Within PBEsol, B₈CrW₅ (C2, No. 5) is found to have a magnetic moment of 0.02 μB/atom.